Computed values

Compound & Symmetry & Case & Method & Remark & Result \\
\hline
SrRuGe3 & I4mm & (100) surface, 11.1 Å film & r²SCAN+SOC & - & N(E) within ~0.2 eV of E$_F$ 0.542 states/eV per atom \\
Ca$_2$LaCu$_4$Ga$_2$ & No. 12 & neutral vacant Ga site (Va$_\text{Ga}$), 27-atom cell, from the pure elements & TM & doubtful: it includes the strain energy of another functional's geometry & energy of formation 2.5 eV \\
LiBa$_3$SrBi$_3$O$_{12}$ & No. 166 & - & TASK & - & electron band mass 0.41 m0 \\
VPtB & No. 63 & - & HSE06 & doubtful: it includes the strain energy of another functional's geometry & formation energy from the elements -0.7 eV/atom \\
HfTi5V2N4 & Pm & - & rev-vdW-DF2 & doubtful: it includes the strain energy of another functional's geometry & formation energy from the elements -1.3 eV/atom \\
CaAg2GeSi & I4mm & neutral Si vacancy, 25-atom cell & r²SCAN+SOC & - & N(E) within ~0.4 eV of E$_F$ 0.334 states/eV per atom \\
Mo$_2$AlSiGe$_2$ & No. 38 & - & r²SCAN & - & ρ$_{calc}$ 7.453 g/cm³; avg. NN distance r$_{NN}$ 2.657 angstrom; average distance from Al to its 10 nearest neighbors 2.694 angstrom; average distance from Si to its 10 nearest neighbors 2.697 angstrom \\
HfAuIn & No. 63 & (001) surface plane, 8.4 Å film & mBEEF & - & vacuum work function 4.0 eV \\